{"formula": "reaction N₂H₄* + F* → NH₂NH* + HF* on Mo(110) precovered with 10.7 F per nm²", "case": "supercell area of 1.12 nm²", "xc": "r²SCAN+rVV10//rev-vdW-DF2", "remark": "not checked against measurements; the layer rearranges into a higher form than its reference, and a lower one may exist; an adsorbed state may be short-lived; the layer has a lower arrangement that the search missed", "reaction energy for separately adsorbed reactants and products [eV]": 0.42}
{"formula": "clean Ru(0001) surface", "case": "reaction BuSH → SBu* + H* (by S-H scission; BuSH = butanethiol), surface cell area 1.01 nm²", "xc": "rev-vdW-DF2//r²SCAN+rVV10", "remark": "not checked against measurements", "ΔE, separated reactants → adsorbed products [eV]": -3.14}
{"formula": "α-cristobalite SiO₂(101) surface with 4.9 Si-H groups per nm²", "case": "reaction Si-H* + aniline → Si-NHPh* + H2, surface cell area 1.63 nm²", "xc": "ωB97M-V//r²SCAN+rVV10 with a CCSD(T) cluster correction", "remark": "not checked against measurements", "ΔE, separated reactants → adsorbed products [eV]": -0.88, "ΔE_rxn (separated reactants → separated products) [eV]": -0.81, "energy cost of desorbing the volatile by-product [eV]": 0.06}
{"formula": "reaction ScCl* → Sc* + Cl* on Al/Sc-terminated Al3Sc(111) precovered with 13.8 Al per nm²", "case": "supercell area of 1.16 nm²", "xc": "r²SCAN+rVV10//rev-vdW-DF2", "remark": "this method puts whole depositions too far uphill", "reaction energy for separately adsorbed reactants and products [eV]": 1.38}
{"formula": "*Ir(CH₂CHCH₂)₃ + *O → *Ir(CH₂CHCH₂)₂ + *CH₂CH(CH₂)O on Ir(211)", "xc": "rev-vdW-DF2", "remark": "this method puts whole depositions too far uphill", "reaction energy for separately adsorbed reactants and products [eV]": 0.02}
{"formula": "CH₃C(O)₂CC(CH₂)O(ads) → CH₃C(O)O(ads) + CH₂C(C)O(ads) on Rh(211)", "xc": "r²SCAN+rVV10//rev-vdW-DF2", "remark": "not checked against measurements; the slab's lower magnetic state isn't used", "reaction energy for separately adsorbed reactants and products [eV]": -1.38}
{"formula": "C₂H₂(a) → CHC(a) + H(a) on the Cu(111) facet", "xc": "RPBE//rev-vdW-DF2", "remark": "not checked against measurements", "reaction energy for separately adsorbed reactants and products [eV]": 0.69}
{"formula": "m-ZrO₂(-111) hydroxylated with 4.5 bridging OH nm⁻²", "case": "reaction BuPO3H2 → O2P(OH)Bu* + H* (by O-H scission; BuPO3H2 = butylphosphonic acid), surface cell area 1.33 nm²", "xc": "r²SCAN+rVV10", "remark": "not checked against measurements; the product is barely a minimum", "ΔE, separated reactants → adsorbed products [eV]": -2.47}